Crystal, Symmetry, Case, Functional, Remark, Result
Pd-Au-In compound Pd₃AuIn, #63, "(100) facet, 9.2 Å thick", r2SCAN, -, workfunction 4.80 eV
Pt₂TiSe₃Te₃, #156, -, optPBE-vdW, -, density of states N(E) averaged over approximately E_F ± 0.4 eV 0.485 states/eV per atom; spin polarization near E_F 23.71 %; largest single-site spin moment (m_max) 0.331 μ_B
nickel boride Ni₂B, #225, "neutral antisite Ni on the B sublattice (NiB), 24 atoms/cell", r2SCAN, -, density of states N(E) averaged over approximately E_F ± 0.4 eV 0.547 states/eV per atom
TaWNb2Si4P4, I4mm, -, PBEsol, -, bulk modulus K 193 GPa
Ti-V-Al compound TiVAl₂, #139, "(100) facet, 9.6 Å thick", r2SCAN+D3(BJ)-ATM, -, workfunction 4.23 eV
strontium calcium zinc nitride SrCa₂ZnN, #47, "Ba atom occupying a Sr lattice site (BaSr), 1 of 6 replaced", SOGGA, doubtful: it includes the strain energy of another functional's geometry, substitutional energy 0.31 eV
TiZrSe₂Te₂, #156, "neutral Te-site vacancy (VTe) (next to 3 Zr), 24 atoms/cell", rev-vdW-DF2, -, density of states N(E) averaged over approximately E_F ± 0.4 eV 0.571 states/eV per atom
LiBC, #187, -, r2SCAN, -, c33 214.7 GPa; c44 40.13 GPa; Poisson's ratio (Voigt–Reuss–Hill average) 0.186
Sc2BiSbO8, Immm, -, MACE-MPA-0 (machine-learned potential), -, polycrystalline transverse sound velocity 3.650 km/s; θ_D from elastic constants 517.8 K
chalcopyrite InCuTe₂, -, "Al atom occupying an In lattice site (AlIn), 1 of 8 replaced", HSE06, -, substitutional energy -0.28 eV
vanadium selenide V₉Se₈, #1, -, HSE12s, -, density of states N(E) averaged over approximately E_F ± 0.4 eV 0.300 states/eV per atom
Bi₂SSe₂ (010), #62, 6.1 Å thick, HSE06, -, electron affinity (EA) 3.42 eV